1. hexagonal perovskite Ba5Nb4O15, In_Nb (3-fold site), 1 in 4: r2SCAN meta-GGA net magnetic moment of the simulation cell (spin only) 2 μB, largest local magnetic moment (spin contribution) 0.645 μB
2. monoclinic ordered W0.75Mo0.25S1.25Te0.75 (No. 6), neutral V_S (site 5 of 5), 24-atom cell: TM (remark: doubtful) net magnetic moment of the simulation cell (spin only) 0.125 μB, largest local magnetic moment (spin contribution) 0.088 μB